crystal & system & functional & remark & result \\
\hline
β-Si$_3$N$_4$(0001) surface with 6.0 OH groups and 6.0 NH groups per nm² & etch step (*N)2(*NH)SiF + HF(g) → (*N)2SiF2···*NH2 (HF adding across the Si-N back bond (to *NH), with a neighbouring group of the surface as the proton's relay), 1.50 nm² surface cell & HSE06-D3(BJ)//r²SCAN+rVV10 & r2SCAN+rVV10 missed its lab check on barriers; the surface is metastable, as it has a lower form & E$_{act}$ (adsorbed reactants → TS) 1.31 eV; barrier height relative to the separated reactants 0.80 eV; reverse barrier height 0.46 eV \\
otherwise H-covered Si(001)-2×1 & reaction Cl* + H* → HCl(g) (recombinative desorption) with one atom from each of two neighbouring top atoms that aren't dimerised (GeH-Cl and GeH-H), 2.36 nm² cell & ωB97M-V//r²SCAN+rVV10 & r2SCAN+rVV10 missed its lab check on barriers; a higher saddle may lie on the way; a lower path may exist; the surface rearranged as it relaxed & activation energy 1.92 eV; activation energy of the reverse reaction starting from the adsorbed products 1.59 eV \\
Si0.5Ge0.5(100)-(2×1), with one H on each dimer atom & reaction Ru(tmm)(CO)3 → Ru(tmm)(CO)2* + CO (Ru(tmm)(CO)3 = tricarbonyl(trimethylenemethane)ruthenium), 1.22 nm² cell & HSE06-D3(BJ)//r²SCAN+rVV10 & r2SCAN+rVV10 missed its lab check on barriers; one random arrangement of the alloy & surface reaction barrier starting from the adsorbed state 1.71 eV; TS energy relative to separated reactants 1.16 eV \\
α-cristobalite SiO$_2$(101) with 4.9 Q3 silanols (single Si-OH) per nm² & reaction O-AlMe2* + H2O + H2O → O-AlMe(OH)* + CH4 + H2O (co-reactant's ligand exchange; following O-H* + AlMe3 → O-AlMe2* + CH4; the grafted Al is bonded to one O and one OH of the surface), 1.63 nm² surface cell & ωB97M-V//r²SCAN+rVV10 with a CCSD(T) cluster correction & r2SCAN+rVV10 missed its lab check on barriers; other bonds change too & barrier height referenced to the adsorbed state 0.77 eV \\
bare TiN(100) & reaction [CH3O]* + Ru(EtCp)(dmpd) → dmpd* + [CH3O]Ru(EtCp) (Ru(EtCp)(dmpd) = (2,4-dimethylpentadienyl)(ethylcyclopentadienyl)ruthenium) at a full inhibitor layer of trimethoxy(propyl)silane (bound by Si(nPr)(OMe)3 → SiC5H13O2* + CH3O*; 1.7 per nm²), 1.78 nm² cell & optB88-vdW//r²SCAN+rVV10 & not checked against measurements; from a constrained structure, not a true saddle; its electronic state is in doubt & surface reaction barrier starting from the adsorbed state 5.16 eV \\
hydroxylated m-ZrO$_2$($\bar{1}$11) surface (4.5 bridging OH/nm²) & reaction O-H* + RuCp2 → O-Ru(C5H5)* + CpH (RuCp2 = bis(cyclopentadienyl)ruthenium), 1.33 nm² supercell & rev-vdW-DF2//r²SCAN+rVV10 & r2SCAN+rVV10 missed its lab check on barriers & surface reaction barrier starting from the adsorbed state 1.90 eV; TS energy relative to separated reactants 1.19 eV \\
Mo(110) (clean surface) & reaction C4H7O* + H2O → butanal + OH* at a full inhibitor layer of butanal (bound by butanal → C4H7O* + ½ H2; 5.9 per nm²), 1.54 nm² supercell & optB88-vdW//r²SCAN+rVV10 & r2SCAN+rVV10 missed its lab check on layers' densities and losses; a higher saddle may lie on the way; the reference surface relaxed to a lower form & surface reaction barrier starting from the adsorbed state 0.67 eV; TS energy relative to separated reactants 0.53 eV \\
AlN(11$\bar{2}$0) clean surface & reaction In(CH3)3(g) → In(CH3)2* + CH3* (dissociative adsorption; In(CH3)2 goes to the N atom and CH3 to the Al atom) at two bonded surface atoms (bare Al and bare N), 1.07 nm² surface cell & HSE06-D3(BJ)//r²SCAN+rVV10 & r2SCAN+rVV10 missed its lab check on barriers; a lower path may exist; the saddle covers only part of the step & barrier height referenced to the adsorbed state 0.36 eV; transition state energy with respect to the isolated reactants -2.16 eV \\
amorphous HfO$_2$ with 6.7 OH per 100 Å² of surface & reaction InMe3 → InMe2* + Me* (InMe3 = trimethylindium), 1.19 nm² supercell & ωB97M-V//r²SCAN+rVV10 & r2SCAN+rVV10 missed its lab check on barriers; one patch of a glass that a learned potential made; the saddle may be that of another motion & surface reaction barrier starting from the adsorbed state 0.39 eV; TS energy relative to separated reactants -0.87 eV \\
pristine rutile TiO$_2$(110) & etch step CCl4(g) → CCl2 (on 1 O) + 2 Cl (each on 1 Ti) (CCl4 breaking its C-Cl bond), 1.15 nm² surface cell & HSE06-D3(BJ)//r²SCAN+rVV10 & not checked against measurements; sensitive to the slab's thickness; the saddle may be that of another motion & E(TS) − E(adsorbed state) 1.32 eV; TS energy relative to separated reactants 0.50 eV; activation energy of the reverse reaction 3.31 eV; effective barrier, defined as the largest rise from any state to a later state 1.32 eV \\
Si$_{36}$N$_{22}$C$_{28}$H$_{54}$ model of a-SiCN:H at 39 at% H & reaction Si-N + HCl → Si-Cl + H-N of one molecule with one Si-N bond, one representative scissile bond of 1.77 Å making angles of 118° and 122° at N, first shells: 3 N and 1 C around the attacked Si, 3 Si around the leaving N & PBE0-D3(BJ) on r²SCAN+rVV10 geometries & barely checked against measurements; the glass is a bond-switching model; probably about 0.2 eV too low, to judge by coupled cluster on molecules; the highest of 2 saddles; the molecule is no longer intact at the start & ΔE‡ relative to the molecule's lowest minimum beside the bond 0.80 eV \\
amorphous InGaZnO$_4$ slab with an areal density of 6.9 OH per nm² & etch step *In + *OH + HF(g) + HF(g) → *In-F + HF(g) + H2O(g) (HF turning OH into H2O, with a second HF as the proton's relay, with its F going to In), 1.16 nm² surface cell & r²SCAN+rVV10 & not checked against measurements; a higher saddle may lie on the way; one patch of a glass that a learned potential made; the saddle covers only a later part of the step; the surface is metastable, as it has a lower form & activation energy referenced to the starting configuration of the path 0.06 eV; TS energy relative to separated reactants -1.78 eV; largest cumulative energy rise from any state to a later one on the reaction and desorption pathway 1.43 eV \\
stepped 4H-SiC(0001) surface with bilayer steps, H-terminated except at the reaction site & reaction SiH4(g) → SiH3* + H* (dissociative adsorption; SiH3 goes to the C atom and H to the Si atom) at an atom of a step's edge and a top atom bonded to it (bare C and bare Si), 2.62 nm² surface cell & RPBE//r²SCAN+rVV10 & r2SCAN+rVV10 missed its lab check on barriers & barrier height referenced to the adsorbed state 0.27 eV; transition state energy with respect to the isolated reactants 0.28 eV; activation energy of the reverse reaction 2.07 eV \\
(0001)-oriented α-Al$_2$O$_3$ with a hydroxylated surface, 15.3 bridge-bonded OH per nm² & reaction O-H* + O-Hf(OH)3* → (O)2Hf(OH)2* + H2O (condensation; following O-H* + HfCl4 → O-HfCl3* + HCl and then O-HfCl3* + H2O → O-HfCl2(OH)* + HCl and then O-HfCl2(OH)* + H2O → O-HfCl(OH)2* + HCl and then O-HfCl(OH)2* + H2O → O-Hf(OH)3* + HCl; the grafted Hf is bonded to one O and two OH of the surface), 1.37 nm² surface cell & rev-vdW-DF2//r²SCAN+rVV10 & not checked against measurements & activation energy 0.56 eV; activation energy of the reverse reaction starting from the adsorbed products 0.30 eV; max(E$_j$ − E$_i$) over all states i and later states j of the reaction path, including the desorbed state 1.56 eV \\
As$_2$Se$_3$ in the amorphous state & reaction As-As + H2O → As-OH + H-As of one molecule with one As-As bond, for the bond that gave the lowest TS in the search & rev-vdW-DF2 on r²SCAN+rVV10 geometries & barely checked against measurements; a learned potential made the glass; probably about 0.2 eV too low, to judge by coupled cluster on molecules; a higher saddle may lie on the way & ΔE‡ relative to the molecule's lowest minimum beside the bond 1.19 eV \\
wurtzite-structure (B4) CoO(0001) with 5.7 bridging OH per nm², standing in for the native oxide of cobalt & reaction MoO2Cl2 → MoO2Cl* + Cl* at a full inhibitor layer of acetic acid (bound by AcOH + OH* → C2H3O2* + H2O; 5.7 per nm²), 1.40 nm² supercell & rev-vdW-DF2//r²SCAN+rVV10 & not checked against measurements; from a constrained structure, not a true saddle; its electronic state is in doubt; this method nearly closes the oxide's gap & surface reaction barrier starting from the adsorbed state 1.57 eV \\
clean germanium (001) surface with a 2×1 reconstruction & reaction Si3H8(g) → SiH(SiH3)2* + H* (dissociative adsorption) at the two atoms of one dimer (bare Ge and bare Ge), 2.56 nm² surface cell & RPBE//r²SCAN+rVV10 & r2SCAN+rVV10 missed its lab check on barriers & barrier height referenced to the adsorbed state 0.27 eV; transition state energy with respect to the isolated reactants 0.75 eV; activation energy of the reverse reaction 1.44 eV; energetic span of the reaction path (largest rise from any state to a later one) 0.75 eV \\